Simulation summary

When a Ga atom (bonded to 4 O; 3.50 Å from the defect) at interstitial H (charge -1; as a hydroxyl; nearest metals Ga at 2.4 Å, Zn at 2.5 Å, Zn at 2.5 Å, Zn at 2.9 Å and Ga at 3.1 Å) in amorphous InGaZnO₄ with a low mass density of 5.53 g cm⁻³ is calculated with r2SCAN meta-GGA (remark: not checked against measurements; a learned potential made the glass; it may ionize in a larger cell; metals trap two of the electrons, and in HSE06 such forms are almost never as stable as charge +1; includes a lasting rearrangement of the glass; without the cell's charged background, about 0.2 eV higher per unit of positive charge; with the core hole its sign may differ), the initial-state Ga 1s core-level binding energy shift relative to the Ga average in the defect-free film is -0.44 eV and the defect-induced initial-state shift in the Ga 1s binding energy of the same atom is -0.10 eV.